Simulation summary

formula  case  theory  remark  result
polar Pca2₁ phase of Hf0.5Zr0.5O2 with 3.12 cat.% Mg and compensating vacancies on 1.56% of O sites  coherently strained (001) film, -2% biaxial, disorder represented by one Zr16Hf15MgO63 quasirandom cell, single ferroelectric domain, 1-axis long, 3-axis parallel to the fluorite-referenced polarization  r²SCAN  not checked against measurements; functionals disagree widely  e33 -0.47 C m⁻²
wurtzite-type ZnO containing Ti at 2.08% of cation sites and charge-balancing cation vacancies at 2.08% of cation sites  zero external stress, random alloy modelled by one Zn46TiO48 SQS, no domain walls  HSE  not checked against measurements  e33 1.14 C m⁻²; e31 -0.56 C m⁻²; e15 -0.41 C m⁻²; e31,f -1.10 C m⁻²
yttrium-doped wurtzite Al0.83Sc0.17N (8.33% of cation sites)  zero external stress, random alloy modelled by one Al36Sc8Y4N48 SQS, no domain walls  GGA-PBEsol  not checked against measurements  e33 2.29 C m⁻²; e31 -0.75 C m⁻²; e15 -0.32 C m⁻²; e31,f -2.02 C m⁻²
wurtzite Al0.67Sc0.33N with P on 2.08% of the anion sites  stress-free, one quasi-random Al32Sc16PN47 cell, single domain  LDA  not checked against measurements  e33 2.75 C m⁻²; e31 -0.77 C m⁻²; e15 -0.25 C m⁻²; e31,f -2.68 C m⁻²
wurtzite-type GaN with lithium substituted on 2.08% and silicon on 4.17% of the cation sites  zero external stress, random alloy modelled by one Ga45Si2LiN48 SQS, no domain walls  LDA  not checked against measurements  e33 0.83 C m⁻²; e31 -0.46 C m⁻²; e15 -0.32 C m⁻²; e31,f -0.67 C m⁻²
polar orthorhombic ZrO2 doped with 6.25% La (cation-site basis) with both compensating (1.56%) and uncompensated (3.12%) vacancies on the O sites  no applied stress, random alloy modelled by one Zr30La2O61 SQS, single-domain, axis convention: 1 the longest axis, 3 parallel to P on the fluorite-referenced branch  HSE  not checked against measurements  e33 -1.54 C m⁻²; e31 -1.73 C m⁻²; e32 -1.73 C m⁻²; e15 -0.28 C m⁻²; e24 0.53 C m⁻²
scandium-doped wurtzite AlN (8.33% of cation sites)  (0001)-oriented film at 0% biaxial strain, single Al44Sc4N48 special quasirandom structure, monodomain  r²SCAN  not checked against measurements  e33 1.69 C m⁻²; e31 -0.62 C m⁻²; e15 -0.28 C m⁻²; e31,f -1.21 C m⁻²
polar orthorhombic (Pca21) Hf0.5Zr0.5O2 with Ge on 6.25% of the cation sites  (111) film at +2% biaxial strain, one quasi-random Hf15Zr15Ge2O64 cell, single domain, axis 1 the long one and 3 along the polarization as counted from fluorite  r2SCAN+rVV10  not checked against measurements; functionals disagree widely  e33 -2.32 C m⁻²